First-principles data

Calculations on SrAuCuSi2 (space group I-4m2) (uniaxially strained by -1.6% along [001]) with PBEsol yield a calculated band gap of 0.00 eV.